{"formula": "Mo(NH2)Cp adsorbed on Mo/N-terminated β-Mo2N(001)", "xc": "rev-vdW-DF2", "Mo–N bond length in the adsorbate [Å]": 2.09}
{"formula": "Mo((CH3)3CN)(ads) on Mo3Si(110) with outermost Si layer", "xc": "rev-vdW-DF2", "Mo–N bond length in the adsorbate [Å]": 2.04, "C–N bond length in the adsorbate [Å]": 1.49}
{"formula": "Mo(CO)(NO) adsorbed on Mo(111)", "xc": "rev-vdW-DF2", "remark": "some starts fell apart, so it may be short-lived", "Mo–N bond length in the adsorbate [Å]": 2.13, "Mo–O bond length in the adsorbate [Å]": 2.00, "N–O bond length in the adsorbate [Å]": 1.40}